Calculated properties

CuF [No. 139] by rev-vdW-DF2 => density of states within about 0.2 eV of the Fermi level 0.614 states/eV per atom, mean Fermi velocity 1.838 10⁵ m/s, spin polarisation near the Fermi level -25.28 %, largest spin moment on one atom 0.057 μB
LaGa2 [P6/mmm], on the lattice of LaCu2 by PBEsol => density of states within about 0.2 eV of the Fermi level 0.592 states/eV per atom, mean Fermi velocity 4.385 10⁵ m/s